First-principles data

compound & symmetry & system & theory & remark & result \\
\hline
Bi3Ag3NiSc & P3m1, trigonal & - & r²SCAN+rVV10 & - & density 8.81 g/cm³; energy above competing phases 246 meV/atom; cohesive energy 3.31 eV/atom; states at Fermi level 0.46 per eV per atom \\
CrTeI & R3m, rhombohedral & - & r²SCAN+rVV10 & - & magnetic moment 0.00 μB/atom \\
Hg5Pd6Ni & P4/mmm, tetragonal & - & r2SCAN & - & largest atomic moment 0.85 μB; magnetisation 0.04 T; size of the spin polarisation at Fermi level 14 %; lead of parallel spins over the best other order 63 meV per magnetic atom \\
Be2Cu2GeO5 & P2_1/m, monoclinic & - & r²SCAN+rVV10 & - & volume 9.0 Å³/atom \\
GaVSi2 & Immm, orthorhombic & - & r2SCAN & - & theoretical band gap 0.00 eV \\
MgSnP2 & I-42d & - & HSE06 & - & theoretical least direct gap 2.11 eV; theoretical band gap with spin-orbit coupling 2.09 eV \\
Mn5S8 & C2/m, monoclinic & - & r²SCAN+rVV10 & - & formation energy -0.88 eV/atom \\
ordered Zr0.5Ti0.5Mn & Fm-3m, cubic & (311)-oriented surface & r2SCAN & perhaps lowered by a distortion & surface energy 1.59 J/m2 \\